zirconium tantalum niobium nitride (ZrTaNb2N4) [#156]; TPSS; volume: 11.1 Å³/atom
CaCoS2O8 [C2/m]; HISS; volume: 12.4 Å³/atom